Calculated properties

Crystal; System; Functional; Remark; Result
amorphous oxide of Ga and Zn in the atomic ratio 2:1; "Ga atom (neighbours O at 1.83, 1.84, 1.85 and 1.88 Å; nearest metal Zn at 3.09 Å; 2.07 Å from the defect) at an O vacancy (charge +2; the missing O was bonded to 3 Ga; nearest metals Ga at 2.1 Å, Ga at 2.1 Å, Ga at 2.6 Å, Ga at 2.8 Å and Zn at 2.9 Å)"; LAK ΔSCF on r2SCAN geometries; "not checked against measurements; a learned potential made the glass; without the cell's charged background, about 0.2 eV higher per unit of positive charge"; Ga 2p core-level binding energy shift relative to the Ga average in the defect-free film 0.58 eV
a-Al2O3/β-Ga2O3(-201); "Ga atom (bonded to 4 O at 1.82 to 1.89 Å; 3.3 Å from the defect's centre; 0.5 Å into the amorphous Al2O3 from the interface) at an O vacancy with added 2 H (charge +4; 2.5 Å into the β-Ga2O3 from the interface) in a stack"; PBEsol ΔSCF on HSE06 geometries; "atoms' shifts narrowly missed their lab check; one small model of the interface; the glass has partly ordered; includes a wider rearrangement of the stack; atoms move off their sites; the passivant doesn't stay bonded at the defect"; "XPS binding-energy shift of Ga 2p from the same atom's defect-free value 1.40 eV; Ga 2p core-level shift in the initial-state approximation, with respect to the same atom in the absence of the defect 1.39 eV; contribution of final-state screening to the gallium 2p XPS shift compared with the same atom without the defect 0.01 eV"